When the (001) face of petříčekite (CuSe₂) (9.5 Å thin film) is calculated with DFT-PBE, the mean distance to the nearest neighbour is 2.410 Å, the distance between the film's outermost nuclei is 7.688 Å and the shortest distance between two atoms is 2.371 Å. When a sheet of TaSnSe4 (space group P2/m) (2 layers) is calculated with rev-vdW-DF2, the mean distance to the nearest neighbour is 2.610 Å, the height between the outermost atoms is 9.206 Å and the mean spacing of the layers is 6.034 Å. We ran DFT-PBE on the (11-20) surface of MgBe3O4 (space group P3m1) (5.7 Å film) and found that its mean distance to the nearest neighbour is 1.617 Å, its distance between the film's outermost nuclei is 4.907 Å and its shortest distance between two atoms is 1.531 Å. We ran PBE+D3(BJ) on a 2D sheet of MoSeTe (space group P6₃mc) (4L) and found that its mean distance to the nearest neighbour is 2.598 Å, its height between the outermost atoms is 23.28 Å and its mean spacing of the layers is 6.594 Å. We ran DFT-r2SCAN on a (100)-oriented In₂AlSb₃ surface (space group I4̄m2) (6.8 Å thin film) and found that its mean distance to the nearest neighbour is 2.761 Å, its distance between the film's outermost nuclei is 5.195 Å and its shortest distance between two atoms is 2.666 Å. We ran DFT-PBEsol on a (001)-oriented alpha-Co₂Si surface (7.0 Å thin film) and found that its mean distance to the nearest neighbour is 2.290 Å, its distance between the film's outermost nuclei is 5.763 Å and its shortest distance between two atoms is 2.225 Å. When a (100)-oriented YCuAs₂ surface (space group P4/nmm) (7.7 Å thin film) is calculated with DFT-r2SCAN, the mean distance to the nearest neighbour is 2.533 Å, the distance between the film's outermost nuclei is 6.445 Å and the shortest distance between two atoms is 2.331 Å. When a (101̄0)-oriented Sc₂InGaO₆ surface (space group P3̄m1) (8.7 Å thin film) is calculated with DFT-PBEsol, the mean distance to the nearest neighbour is 2.027 Å, the distance between the film's outermost nuclei is 7.980 Å and the shortest distance between two atoms is 1.853 Å. We ran DFT-PBEsol on a (010)-oriented NaLaAg₂Zn₂ surface (space group Cm) (7.0 Å thin film) and found that its mean distance to the nearest neighbour is 2.731 Å, its distance between the film's outermost nuclei is 4.816 Å and its shortest distance between two atoms is 2.505 Å. We ran DFT-PBE on a (112̄0)-oriented ScAlO₃ surface (space group R3c) (7.7 Å thin film) and found that its mean distance to the nearest neighbour is 1.895 Å, its distance between the film's outermost nuclei is 6.720 Å and its shortest distance between two atoms is 1.814 Å. We ran DFT-PBEsol on a (110)-oriented NaLiAl₂Se₄ surface (space group C222₁) (13.2 Å thin film) and found that its mean distance to the nearest neighbour is 2.418 Å, its distance between the film's outermost nuclei is 11.07 Å and its shortest distance between two atoms is 2.304 Å. We ran DFT-r2SCAN on the (010) surface of Hg2ZnTe3 (space group Imm2) (6.7 Å film) and found that its mean distance to the nearest neighbour is 2.701 Å, its distance between the film's outermost nuclei is 4.684 Å and its shortest distance between two atoms is 2.649 Å. We ran DFT-PBE on a (110)-oriented Fe₂Ni surface (space group I4/mmm) (5.3 Å thin film) and found that its mean distance to the nearest neighbour is 2.466 Å, its distance between the film's outermost nuclei is 3.478 Å and its shortest distance between two atoms is 2.456 Å. We ran DFT-PBEsol on a (100)-oriented CoFe surface (space group Cmmm) (6.9 Å thin film) and found that its mean distance to the nearest neighbour is 2.365 Å, its distance between the film's outermost nuclei is 5.511 Å and its shortest distance between two atoms is 2.340 Å. We ran DFT-r2SCAN on a 2D sheet of ZrPt₂Se₂S₄ and found that its mean distance to the nearest neighbour is 2.435 Å, its height between the outermost atoms is 2.911 Å, its lattice constant a is 6.172 Å, its lattice constant b is 10.66 Å, its mean distance from Zr to its 6 nearest neighbours is 2.626 Å and its mean distance from Pt to its 6 nearest neighbours is 2.446 Å. We ran DFT-PBE on a (100)-oriented matlockite-type BaFCl surface (space group P4/nmm) (8.9 Å thin film) and found that its mean distance to the nearest neighbour is 2.762 Å, its distance between the film's outermost nuclei is 6.691 Å and its shortest distance between two atoms is 2.542 Å. When the (0001) surface of hcp Li (space group P63/mmc) (5.1 Å film) is calculated with DFT-PBE, the mean distance to the nearest neighbour is 2.918 Å, the distance between the film's outermost nuclei is 2.334 Å and the shortest distance between two atoms is 2.918 Å. When a (010)-oriented TiGe₂ surface (space group Immm) (3.5 Å thin film) is calculated with DFT-PBEsol, the mean distance to the nearest neighbour is 2.602 Å, the distance between the film's outermost nuclei is 2.201 Å and the shortest distance between two atoms is 2.602 Å. We ran DFT (LDA) on a (110)-oriented rock salt HfC surface (space group Fm3̄m) (8.1 Å thin film) and found that its mean distance to the nearest neighbour is 2.217 Å, its distance between the film's outermost nuclei is 6.362 Å and its shortest distance between two atoms is 2.161 Å. We ran DFT-PBEsol on a (11-20) film of TlBiTe2 (about 11 Å thick, with Sb for the outermost Bi) and found that its mean distance to the nearest neighbour is 3.075 Å, its height between the outermost atoms is 8.987 Å and its distance from a replaced site to the nearest atom of the rest of the film is 2.904 Å. We ran PBE+D3(BJ) on a 2D sheet of Bi₂Sb₂S₃Te₃ (space group Cm) (layer count 1) and found that its mean distance to the nearest neighbour is 2.766 Å, its height between the outermost atoms is 7.551 Å, its lattice constant a is 4.135 Å and its lattice constant b is 7.101 Å. We ran DFT-PBEsol on a (001)-oriented RuCoAl surface (space group Cmcm) (10.6 Å thin film) and found that its mean distance to the nearest neighbour is 2.424 Å, its distance between the film's outermost nuclei is 8.964 Å and its shortest distance between two atoms is 2.326 Å. When a (112̄0)-oriented NiPd surface (space group R3̄m) (6.6 Å thin film) is calculated with DFT (LDA), the mean distance to the nearest neighbour is 2.455 Å, the distance between the film's outermost nuclei is 5.287 Å and the shortest distance between two atoms is 2.347 Å. We ran DFT-PBEsol on a (110)-oriented L10 NiCu surface (space group P4/mmm) (7.0 Å thin film) and found that its mean distance to the nearest neighbour is 2.426 Å, its distance between the film's outermost nuclei is 5.242 Å and its shortest distance between two atoms is 2.403 Å. We ran DFT-PBEsol on a (110)-oriented Li₂AgPb surface (space group F4̄3m) (7.0 Å thin film) and found that its mean distance to the nearest neighbour is 2.744 Å, its distance between the film's outermost nuclei is 5.030 Å and its shortest distance between two atoms is 2.661 Å. When a (100)-oriented ordered Zr₀.₅Ti₀.₅Si surface (space group P2₁/m) (15.4 Å thin film) is calculated with DFT-PBEsol, the mean distance to the nearest neighbour is 2.541 Å, the distance between the film's outermost nuclei is 13.91 Å and the shortest distance between two atoms is 2.425 Å. When a (100)-cut slab of ordered W₀.₅Mo₀.₅Si₂ (~8 Å thick ({001} of the parent tetragonal lattice), outermost Si replaced by Al) is calculated with DFT-PBE, the mean distance to the nearest neighbour is 2.605 Å, the height between the outermost atoms is 6.613 Å and the distance from a replaced site to the nearest atom of the rest of the film is 2.631 Å. When a (001)-oriented NbPdSi surface (space group Pnma) (3.7 Å thin film) is calculated with DFT-PBE, the mean distance to the nearest neighbour is 2.476 Å, the distance between the film's outermost nuclei is 2.124 Å and the shortest distance between two atoms is 2.414 Å. We ran DFT-PBEsol on a (100)-oriented PtNiGe₂ surface (space group Pmn2₁) (5.4 Å thin film) and found that its mean distance to the nearest neighbour is 2.373 Å, its distance between the film's outermost nuclei is 3.579 Å and its shortest distance between two atoms is 2.300 Å. When a (112̄0)-oriented MgHg₂STe₂ surface (space group P3m1) (4.5 Å thin film) is calculated with DFT-r2SCAN, the mean distance to the nearest neighbour is 2.579 Å, the distance between the film's outermost nuclei is 2.998 Å and the shortest distance between two atoms is 2.384 Å. When a 2D sheet of HfSnS₂Se₂ (space group Pm) (2L) is calculated with PBE+D3(BJ), the mean distance to the nearest neighbour is 2.582 Å, the height between the outermost atoms is 9.100 Å and the mean spacing of the layers is 6.003 Å. When a (112̄0)-oriented CSi₃ surface (space group P3m1) (5.0 Å thin film) is calculated with DFT-PBEsol, the mean distance to the nearest neighbour is 1.974 Å, the distance between the film's outermost nuclei is 4.344 Å and the shortest distance between two atoms is 1.800 Å.